r²SCAN gives an O atom (bonded to 1 In and 2 Ga; 3.34 Å from the defect) at an O vacancy (charge 0; the missing O was bonded to 2 Ga and 1 Zn; nearest metals Zn at 1.5 Å, Ga at 1.5 Å, Ga at 2.6 Å, In at 3.3 Å and In at 3.8 Å) in a-InGaZnO4 at a low density of 5.24 g/cm³ (remark: not checked against measurements; a learned potential made the glass; includes a lasting rearrangement of the glass; with the core hole its sign may differ) an initial-state O 1s core-level shift (CLS) from the mean O binding energy in the defect-free film of -0.38 eV and an O 1s binding energy shift without final-state effects, relative to the same atom in the absence of the defect of -0.58 eV.